Calculated properties

Formula; Symmetry; System; Method; Remark; Result
first transition state for W-O bond cleavage by F⁻ in the WO3 cluster model WO2(OH)-OWO2OH in water; -; "1 further explicit water, etchant at 1 mol/L, a path on which the metal first binds the new group; at this point: W-F forms and H transfer"; ωB97M-V/SMD//B3LYP-D4; -; "W-O Wiberg bond order (bond to the leaving group) 0.99; intrinsic atomic orbital charge on the central W 2.12 e; intrinsic atomic orbital charge on the leaving O -0.82 e; W-F Wiberg bond order (forming bond) 0.03"
free-standing (010) slab of polar orthorhombic (Pca21) Hf0.5Zr0.5O2 with 6 cation layers; -; polar axis c, Hf and Zr in alternate planes, 2×1 cell, bare, doped with 1 Sr for Hf and 1 O vacancy per 53 Å² cell, dopants in the outermost cation layer; PBEsol on r2SCAN+rVV10 geometries; not checked against measurements; "solution energy (taking up rock-salt SrO and giving off monoclinic HfO2) -1.116 eV per Sr; change on doping in the vacuum-level step (face near the dopants minus far face) -1.41 eV"
clean (10-10) surface of InN; -; neutral Sn atom on In's site, 1.61 nm² cell; r2SCAN+rVV10; -; "mean length of the Sn atom's bonds to the host (in the top atomic layer) 2.10 Å; mean length of the Sn atom's bonds to the host (in the second atomic layer) 2.07 Å; mean length of the Sn atom's bonds to the host (in the third atomic layer) 2.09 Å; mean length of the Sn atom's bonds to the host (in the fourth atomic layer) 2.08 Å; mean length of the Sn atom's bonds to the host (in the sixth atomic layer) 2.08 Å"
Ta2Si; I4/mcm; -; PBEsol + non-self-consistent spin-orbit coupling on rescaled r2SCAN geometries; not checked against measurements; bulk ballistic conductance per area at 300 K (along [001]) 0.324 ×10¹⁵ S/m²
single Mg atom adsorbed at an A-type, square-microfaceted step of Ag(111); -; -; r2SCAN+rVV10; -; "distance to the nearest Ag atom (at the step's foot) 2.73 Å; Bader charge (at the step's foot) 1.26 e; magnitude of its Hirshfeld spin moment (at the step's foot) 0.00 μB"
Zn0.67Mg0.33O in the flat-layer P6_3/mmc-type hexagonal structure (planarity imposed), 4.17% of cation sites occupied by Be; -; stress-free, one quasi-random Zn30Mg16Be2O48 cell; r2SCAN+rVV10; -; "volume per cation site 21.88 Å³; c/a ratio 1.281"
the gas-phase protolysis Pt(CH3)2Cp(OH) + H2O → Pt(CH3)Cp(OH)2 + CH4; -; -; transition-state theory with Eckart tunneling on PW6B95-D3(BJ)//ωB97X-D3(BJ); "the same calculation in ωB97M-V missed its lab check on rates; part of the path wasn't followed, so the barrier may be higher"; "log10 of the rate constant in cm³ molecule⁻¹ s⁻¹ (100 °C, high-pressure limit) -38.7; log10 of the rate constant in cm³ molecule⁻¹ s⁻¹ (200 °C, high-pressure limit) -33.5; log10 of the rate constant in cm³ molecule⁻¹ s⁻¹ (300 °C, high-pressure limit) -30.0; log10 of the rate constant in cm³ molecule⁻¹ s⁻¹ (400 °C, high-pressure limit) -27.6"
wurtzite AlN; P63mc; Mg on Al's site next to Zr on Al's site, charge -1, spin 1/2, about Cs symmetry, nucleus: N with 3 Al at 1.84 to 1.88 Å and 1 Zr at 2.13 Å, 2.13 Å from the atom with the most spin, mean of 2 alike; r2SCAN on HSE06 geometries; -; "quadrupole coupling eQVzz/h of ¹⁴N -0.70 MHz; net spin on the atom (in its Voronoi cell) 0.048 electrons"